Computed values

r²SCAN predicts that an In atom (bonded to 4 O; to 5 O without the defect; 3.25 Å from the defect) at an O vacancy (charge +2; the missing O was bonded to 2 In and 1 Ga; nearest metals In at 2.2 Å, Ga at 2.3 Å, Zn at 2.8 Å and In at 3.3 Å) in low-density amorphous InGaZnO$_4$ (4.75 g/cm³) (remark: such values missed their lab check, which had only other elements; a learned potential made the glass; includes a lasting rearrangement of the glass) has a quadrupole coupling C_Q of ¹¹⁵In of 225 MHz and a field-gradient asymmetry η of 0.60.
LAK on r²SCAN geometries predicts that an In atom (bonded to 5 O; to 6 O without the defect; 3.10 Å from the defect) at an O vacancy holding two H (charge 0; as two H on metals; the missing O was bonded to 4 In; nearest metals In at 2.1 Å, In at 2.2 Å, In at 2.6 Å, In at 2.6 Å and In at 3.3 Å) in amorphous oxide with a metal composition of In:Ga:Zn = 4:2:3 (remark: such values missed their lab check, which had only other elements; a learned potential made the glass) has a quadrupole coupling C_Q of ¹¹⁵In of -326 MHz.